At the the Bethe-Salpeter equation (on r²SCAN's bands) level, CsCuCdI<sub>6</sub> in P2, No. 3 (gap: HSE06) shows a BSE binding energy of the lowest singlet exciton of 0.454 eV, an energy offset ΔE of the lowest optically bright exciton from the lowest singlet state of 0.000 meV, an energy of the first non-dark singlet exciton relative to the lowest singlet of 0.000 meV, a total oscillator strength per unit volume of the lowest-energy bright exciton of 3.76 per nm³, a polarization-maximized oscillator strength of the lowest bright excitonic transition of 11.3 per nm³ and a singlet–triplet exchange splitting of the lowest exciton of 96.4 meV.

At the the Bethe-Salpeter equation (on r²SCAN's bands) level, NaLiBe<sub>2</sub>F<sub>6</sub> in C2/c, No. 15 (gap: G0W0) shows a BSE binding energy of the lowest singlet exciton of 1.916 eV, an energy offset ΔE of the lowest optically bright exciton from the lowest singlet state of 0.000 meV, an energy of the first non-dark singlet exciton relative to the lowest singlet of 0.000 meV, a total oscillator strength per unit volume of the lowest-energy bright exciton of 1.55 per nm³, a polarization-maximized oscillator strength of the lowest bright excitonic transition of 4.7 per nm³ and a singlet–triplet exchange splitting of the lowest exciton of 188.1 meV.

According to the Bethe-Salpeter equation (on r²SCAN's bands), CsLi(N<sub>3</sub>)<sub>2</sub> in I-42d, No. 122 (gap: G0W0) has a BSE binding energy of the lowest singlet exciton of 3.700 eV, an energy offset ΔE of the lowest optically bright exciton from the lowest singlet state of 2641 meV, an energy of the first non-dark singlet exciton relative to the lowest singlet of 412 meV and a singlet–triplet exchange splitting of the lowest exciton of 1048.5 meV.

According to the Bethe-Salpeter equation (on r²SCAN's bands), F3SeTa in Cc has a BSE binding energy of the lowest singlet exciton of 1.458 eV, an energy offset ΔE of the lowest optically bright exciton from the lowest singlet state of 5 meV, an energy of the first non-dark singlet exciton relative to the lowest singlet of 5 meV, a total oscillator strength per unit volume of the lowest-energy bright exciton of 0.41 per nm³, a polarization-maximized oscillator strength of the lowest bright excitonic transition of 1.2 per nm³ and a singlet–triplet exchange splitting of the lowest exciton of 201.5 meV.

According to the Bethe-Salpeter equation (on r²SCAN's bands), Ag2ScInF12 in P-1 has a BSE binding energy of the lowest singlet exciton of 1.602 eV, an energy offset ΔE of the lowest optically bright exciton from the lowest singlet state of 600 meV, a total oscillator strength per unit volume of the lowest-energy bright exciton of 0.96 per nm³, a polarization-maximized oscillator strength of the lowest bright excitonic transition of 2.9 per nm³ and a singlet–triplet exchange splitting of the lowest exciton of 506.9 meV.

At the the Bethe-Salpeter equation (on r²SCAN's bands) level, orthorhombic perovskite sodium magnesium hydride shows a BSE binding energy of the lowest singlet exciton of 0.590 eV.

According to the Bethe-Salpeter equation (on r²SCAN's bands), F6HN in I-4m2 has a BSE binding energy of the lowest singlet exciton of 2.776 eV.

At the the Bethe-Salpeter equation (on r²SCAN's bands) level, cesium hydrogen sulfide (CsHS) in P4/nmm, No. 129 shows a BSE binding energy of the lowest singlet exciton of 0.763 eV and a singlet–triplet exchange splitting of the lowest exciton of 468.5 meV.

At the the Bethe-Salpeter equation (on r²SCAN's bands) level, K2ZnBr4 in P21/m shows a BSE binding energy of the lowest singlet exciton of 0.796 eV, an energy offset ΔE of the lowest optically bright exciton from the lowest singlet state of 0.000 meV, an energy of the first non-dark singlet exciton relative to the lowest singlet of 0.000 meV, a total oscillator strength per unit volume of the lowest-energy bright exciton of 1.57 per nm³, a polarization-maximized oscillator strength of the lowest bright excitonic transition of 4.7 per nm³ and a singlet–triplet exchange splitting of the lowest exciton of 337.6 meV.

At the the Bethe-Salpeter equation (on r²SCAN's bands) level, bismuth tribromide (BiBr<sub>3</sub>) in C2/m, No. 12 shows a BSE binding energy of the lowest singlet exciton of 0.440 eV and a singlet–triplet exchange splitting of the lowest exciton of 258.5 meV.

At the the Bethe-Salpeter equation (on r²SCAN's bands) level, Ba<sub>2</sub>PtThO<sub>6</sub> in Fm-3m, No. 225 shows a BSE binding energy of the lowest singlet exciton of 1.026 eV and a singlet–triplet exchange splitting of the lowest exciton of 376.1 meV.

According to the Bethe-Salpeter equation (on r²SCAN's bands), K<sub>2</sub>Ti<sub>3</sub>O<sub>7</sub> in P2<sub>1</sub>/m, No. 11 (gap: G0W0) has a BSE binding energy of the lowest singlet exciton of 1.186 eV, an energy offset ΔE of the lowest optically bright exciton from the lowest singlet state of 308 meV, an energy of the first non-dark singlet exciton relative to the lowest singlet of 142 meV, a total oscillator strength per unit volume of the lowest-energy bright exciton of 0.53 per nm³ and a polarization-maximized oscillator strength of the lowest bright excitonic transition of 1.6 per nm³.